First-principles data

At the HSE06 on r²SCAN geometries level, a Ga atom (bonded to 5 O; 2.82 Å from the defect) at an O vacancy holding one H (charge -1; as H on metal; the missing O was bonded to 3 Ga; nearest metals Ga at 1.8 Å, Ga at 1.9 Å, Ga at 2.3 Å, Zn at 3.1 Å and Zn at 3.2 Å) in amorphous Ga-Zn oxide (Ga:Zn = 1:1) (remark: such values missed their lab check; a learned potential made the glass; metals trap two of the electrons, and in HSE06 such forms are almost never as stable as charge +1) shows a quadrupole coupling C_Q of ⁷¹Ga of -20.4 MHz.